DFT results

Task: estimate the r2SCAN result for Y4As3N in #221.
Answer: E_form -1.56 eV atom⁻¹

Q: What does SCAN give for Be4ZnSe5 in R3m (remark: doubtful: it includes the strain energy of another functional's geometry)?
A: The E_form is -0.88 eV atom⁻¹.

Task: estimate the SevenNet-0 (machine-learned potential) result for Li2CdSnSe2Te2 in C2.
Answer: E_form -0.70 eV atom⁻¹

Task: estimate the MACE-MPA-0 (machine-learned potential) result for ZrTiAgIn in P4mm.
Answer: E_form -0.10 eV atom⁻¹

Q: What does PBEsol give for SrOs2O6 in P-31m?
A: The E_form is -1.53 eV atom⁻¹.

Task: estimate the HSE06 result for Pt2Cu2Al in #139.
Answer: E_form -0.67 eV atom⁻¹

Q: What does LDA give for Sc4Au6CuPd in #107 (remark: doubtful: it includes the strain energy of another functional's geometry)?
A: The E_form is -0.80 eV atom⁻¹.

Task: estimate the PBEsol result for ordered SrPtSi2.5Ge0.5 in #38.
Answer: E_form -0.72 eV atom⁻¹